DFT results

crystal	space group	theory	calculated band gap [eV]
tin magnesium oxide (Sn₃MgO₄)	Amm2	DFT-LDA	0.67